Calculated properties

compound & space group & case & functional & remark & formation energy [eV per atom] \\
\hline
stannite HgCu$_{2}$SiTe$_{4}$ & - & - & SCAN & doubtful: it includes the strain energy of another functional's geometry & -0.1 \\
Cu$_{4}$Pt$_{3}$ & R3 & - & hybrid DFT (HSE06) & - & -0.2 \\
Sc$_{3}$LuC$_{3}$ & Cc & - & DFT-PBEsol & - & -0.5 \\
AgCu$_{2}$Sn$_{3}$ & R$\bar{3}$c & - & DFT (r2SCAN) & - & 0.1 \\
Ti6NiAg3Al2 & I4mm & - & DFT (r2SCAN) & - & -0.1 \\
Ga4Al2As3P3 & C2 & - & DFT-PBEsol & - & -0.4 \\
Hf5Mn4Ru & P4/mmm & - & MACE-MPA-0 (machine-learned potential) & - & -0.3 \\
Ag$_{2}$RhMg$_{6}$ & P$\bar{3}$m1 & - & hybrid DFT (HSE06) & doubtful: it includes the strain energy of another functional's geometry & -0.2 \\
NbTaCuSb$_{3}$ & I2$_{1}$2$_{1}$2$_{1}$ & - & WC & doubtful: it includes the strain energy of another functional's geometry & -0.1 \\
VMo$_{2}$Se$_{6}$ & Cm & 2D sheet, 1L & hybrid DFT (HSE06) & doubtful: it includes the strain energy of another functional's geometry & -0.7 \\
AgGaO2 & I-42d & - & DFT-PBEsol & - & -1.2 \\
ordered RbO$_{2}$I$_{0.25}$Cl$_{0.75}$ & Imm2 & - & DFT-PBEsol & - & -0.8 \\
BiCa$_{2}$KO$_{5}$ & Immm & - & DFT-PBEsol & - & -2.0 \\
AuAg$_{2}$K$_{3}$As$_{2}$ & C2/m & - & PET-OMat-S (machine-learned potential) & - & -0.4 \\
CoTa2Se6 & C2/m & - & rev-vdW-DF2 & - & -0.6 \\
Mo$_{2}$Nb & I4/mmm & - & DFT-PBEsol & - & -0.1 \\
GaAu$_{2}$CaGe & P4/nmm & - & r2SCAN+SOC & - & -0.6 \\
ordered Ba$_{2}$NBr$_{0.25}$Cl$_{0.25}$I$_{0.5}$ & P2/m & - & SevenNet-0 (machine-learned potential) & - & -1.3 \\
IrLi$_{2}$Na$_{2}$O$_{4}$ & C2/m & - & DFT (r2SCAN) & - & -1.6 \\
ThFr$_{2}$I$_{6}$ & P$\bar{3}$m1 & - & PET-MAD-S 1.6+D3(BJ) (machine-learned potential) & - & -1.9 \\
stannite Ag2CdGeSe4 & I-42m & - & DFT (LDA) & doubtful: it includes the strain energy of another functional's geometry & -0.2 \\
Cs2TeCl4Br2 & I4/mmm & - & DFT (r2SCAN) & - & -1.5 \\
ZrCu$_{2}$Te$_{3}$ & C2/m & - & PET-OMAD-S (machine-learned potential) & - & -0.5 \\
GaZn$_{2}$Ir$_{3}$ & Cmmm & - & DFT (r2SCAN) & - & -0.3 \\
CoNi2InSb & P-6m2 & - & DFT-PBEsol & - & -0.1 \\
Sr3LaMgIn3 & R3m & - & r2SCAN+SOC & doubtful: it includes the strain energy of another functional's geometry & -0.5 \\
ordered Si$_{2.5}$Ge$_{0.5}$C$_{2}$ & Imm2 & - & PET-OMat-S (machine-learned potential) & - & 0.0 \\
ordered Tl$_{8}$Al$_{0.5}$Ga$_{0.5}$ & C2/m & - & DFT (r2SCAN) & - & 0.1 \\
Sn4Hg2Se3Te3 & Pm & - & DFT (LDA) & doubtful: it includes the strain energy of another functional's geometry & -0.2 \\
Pt$_{6}$Nb$_{2}$TaW$_{3}$ & C2/m & - & PET-OMat-S (machine-learned potential) & - & -0.4 \\
MgZrRh & P4/nmm & - & PET-OMAD-S (machine-learned potential) & - & -0.5 \\
SrAu2Ga2Sn & P-3m1 & - & DFT-PBEsol & - & -0.4 \\